CH<sub>3</sub>CH(O)CH<sub>2</sub>NC(ads) → CH<sub>2</sub>CH(O)CH<sub>2</sub>NC(ads) + H(ads) on Ni-terminated δ-Ni<sub>2</sub>Si(100) (axes b < a < c) by r2SCAN+rVV10//rev-vdW-DF2 (remark: not checked against measurements) -> reaction energy (each species adsorbed separately) 0.64 eV
Ru(0001) + 6.0 Cl nm⁻² (terrace), etch step *RuCl3 + *Cl → RuCl4(g) (the Ru is an adatom, and takes Cl from the terrace), A = 1.01 nm² per surface cell by rev-vdW-DF2//r2SCAN+rVV10 (remark: not checked against measurements; a structure isn't fully relaxed; the open-shell product is less sure) -> reaction energy (to the separated products) 4.50 eV, desorption energy of the gaseous product 4.91 eV
(101)-oriented alpha-cristobalite SiO<sub>2</sub> with a silanol number of 4.9 OH/nm2 (all single silanols), reaction O-GaMe2* + NH2 → O-GaMe(CH2)* + NH3 (hydrogen abstraction by a radical; following O-H* + GaMe3 → O-GaMe2* + CH4; the grafted Ga is bonded to one O and one OH of the surface), lateral cell size 1.63 nm² by rev-vdW-DF2//r2SCAN+rVV10 (remark: not checked against measurements) -> reaction energy (from the separated reactants to the separated products) -0.32 eV, reaction energy (from the separated reactants to the adsorbed products, before desorption) -0.97 eV, desorption energy of the gaseous product 0.64 eV
HCOOH(ads) → CHOH(ads) + O(ads) on the Mo(110) surface by optB88-vdW//rev-vdW-DF2 (remark: not checked against measurements) -> reaction energy (each species adsorbed separately) -1.10 eV
clean NiAl(110), reaction aniline → NHPh* + H* (by N-H scission), slab cell with a surface area of 0.92 nm² by r2SCAN+rVV10 (remark: not checked against measurements) -> reaction energy (from the separated reactants to the adsorbed products) -0.97 eV
OH-terminated disordered RuO<sub>2</sub> layer on Ru(0001) at 3.8 OH/nm², modelling native ruthenium oxide, reaction OH* + Hacac → acac* + H2O (Hacac = acetylacetone (enol)), slab cell with a surface area of 1.57 nm² by rev-vdW-DF2//r2SCAN+rVV10 (remark: not checked against measurements; its electronic state is in doubt; one patch of a glass that a learned potential made) -> reaction energy (from the separated reactants to the adsorbed products) -0.35 eV, reaction energy (from the separated reactants to the separated products) -0.09 eV, desorption energy of the gaseous product 0.26 eV
the reaction RuCl2(CO)3* + H* → RuCl(CO)3* + HCl* on Ru/Si-terminated CsCl-type RuSi(110) by r2SCAN+rVV10//rev-vdW-DF2 (remark: this method puts whole depositions too far uphill) -> reaction energy (each species adsorbed separately) 0.58 eV
reaction Al(CH3)3Cl* + Cu* → Al(CH3)2Cl* + Cu(CH3)* on Cu(111) by rev-vdW-DF2 (remark: this method puts whole depositions too far uphill) -> reaction energy (each species adsorbed separately) -0.52 eV
splitting of Ti(NH3)I2* into TiI2* + NH3* on the mixed nitrogen/titanium-terminated TiN(100) surface by RPBE//rev-vdW-DF2 (remark: this method puts whole depositions too far uphill) -> reaction energy (each species adsorbed separately) 0.17 eV
CH<sub>3</sub>NC(CH<sub>3</sub>)N* → CH<sub>3</sub>CNCH<sub>3</sub>* + N* on the Sc/Si-terminated ScSi(010) surface (lattice constants c < a < b) by RPBE//rev-vdW-DF2 (remark: not checked against measurements; the program warned about an electronic state) -> reaction energy (each species adsorbed separately) 0.85 eV
amorphous MoO<sub>3</sub> with 4.1 × 10¹⁴ OH/cm² (model of Mo native oxide), reaction Hf(NMe2)4 → Hf(NMe2)3* + NMe2* (Hf(NMe2)4 = tetrakis(dimethylamido)hafnium) at a full inhibitor layer of (dimethylamino)trimethylsilane (bound by SiMe3(NMe2) + H* → SiC3H9* + C2H7N; 2.7 per nm²), less one molecule per cell,, slab cell with a surface area of 1.46 nm² by HSE06-D3(BJ)//r2SCAN+rVV10 (remark: not checked against measurements; one patch of a glass that a learned potential made) -> reaction energy (from the separated reactants to the adsorbed products) -0.61 eV
Si<sub>40</sub>O<sub>40</sub>N<sub>18</sub>C<sub>10</sub>H<sub>14</sub> model of amorphous SiOCN with 11 at.% hydrogen, reaction Si-N + H2O → Si-OH + H-N of one molecule with one Si-N bond, one site chosen for a low-lying product: 1.75 Å bond, attacked Si with 2 O and 2 N neighbors, leaving N with 3 Si neighbors, angles to the bond 125° and 126° by r2SCAN+rVV10 (remark: this method missed its lab check on reaction energies; the glass is a bond-switching model) -> reaction energy (from the free gas and the empty glass, negative if favourable) -1.59 eV